DFT results

α-cristobalite SiO2(101) with 4.9 single silanols per nm², band of the O-H stretch of hydrogen-bonded OH bonded to Si (one mode per cell) at the reacting site after the step O-HfCl3* + H2O2 → O-HfCl2(OOH)* + HCl (earlier: HfCl4 binds at O-H and loses Cl as HCl), 1.6 nm² cell; PBEsol (remark: not checked against measurements; the product may have lower forms); absolute IR intensity A per cell (E-field perpendicular to the surface) 340 km/mol